First-principles data

Compound  Space group  Theory  Remark  Result
Cmce KO(110) on I-42d CuGaS2(101)  -  r2SCAN+rVV10 with HSE06 band edges  -  valence offset (film less substrate) -0.198 eV; conduction offset (film less substrate) 1.86 eV
P4/mmm FePt(001) on Fm-3m Cu(110), fit 3  -  r2SCAN+rVV10  -  work of separation 3.43 J/m²; shortest distance across 2.34 Å; contact potential -0.260 eV
GaCo$_2$Fe$_8$ (40$\bar{3}$)  C2/m, No. 12  DFT-r2SCAN  -  work function 4.8 eV
I41md NbP(001) on P42/mnm GeO2(100)  -  r2SCAN+rVV10  -  shortest distance across 1.91 Å; interface dipole -1.44 eV
PrCd(100) [Pm$\bar{3}$m] on top of PbZrO$_3$(001) [Pbam]  -  r2SCAN+rVV10  this method failed a lab check: work of separation  work of separation 2.24 J/m²
Pd$_2$Si(10$\bar{1}$0) [P$\bar{6}$2m] on top of Cr(111) [Im$\bar{3}$m]  -  r2SCAN+rVV10  -  work of separation 3.94 J/m²; shortest distance across 2.46 Å; contact potential 0.875 eV
Al$_5$Cu$_2$Nd  Immm, No. 71  DFT-r2SCAN  -  work of adhesion to Mg(0001) by r2SCAN 1.28 J/m²; energy of the interface with Mg(0001) by r2SCAN 0.39 J/m²; wetting ratio with Mg(0001) by r2SCAN 1.048
BaTiO$_3$(100) [P4mm] on top of Sr$_3$Sn$_2$O$_7$(100) [Cmcm]  -  r2SCAN+rVV10  -  work of separation 2.94 J/m²; shortest distance across 1.92 Å; interface dipole 2.43 eV
InS(010) [Pnnm]/InGaZnO$_4$(11$\bar{2}$0) [R3m] heterojunction  -  r2SCAN+rVV10 with HSE06 band edges  -  valence offset (film less substrate) 2.29 eV; conduction offset (film less substrate) 1.19 eV
AgIn$_5$Se$_8$(001) [P$\bar{4}$2m]/CdSnP$_2$(100) [I$\bar{4}$2d] heterojunction  -  r2SCAN+rVV10 with HSE06 band edges  -  valence offset (film less substrate) -0.478 eV; conduction offset (film less substrate) -0.496 eV
Cu(111) [Fm$\bar{3}$m] on top of Mo(110) [Im$\bar{3}$m], coincidence cell 3  -  r2SCAN+rVV10  -  work of separation 3.98 J/m²; shortest distance across 2.48 Å; contact potential 0.0781 eV
LaNbO$_4$(010) [C2/c]/GaP(110) [F$\bar{4}$3m] heterojunction  -  r2SCAN+rVV10 with HSE06 band edges  -  valence offset (film less substrate) -3.33 eV; conduction offset (film less substrate) -0.283 eV
TiN(100) [Fm$\bar{3}$m] on top of SrIn$_2$P$_2$(0001) [P6$_3$/mmc]  -  r2SCAN+rVV10  this method failed a lab check: work of separation  work of separation 1.25 J/m²
NaI(110) [Fm$\bar{3}$m] on top of MoSe$_2$(0001) [P6$_3$/mmc]  -  r2SCAN+rVV10  -  work of separation 0.221 J/m²; shortest distance across 3.45 Å; interface dipole 0.0562 eV
NbRh$_3$(100) [Pm$\bar{3}$m] on top of ZrSe$_2$(0001) [P$\bar{3}$m1]  -  r2SCAN+rVV10  this method failed a lab check: work of separation  work of separation 1.66 J/m²
InAs(110) [F$\bar{4}$3m] on top of MnS(100) [Fm$\bar{3}$m]  -  r2SCAN+rVV10  -  work of separation 0.411 J/m²; shortest distance across 2.80 Å; interface dipole -0.143 eV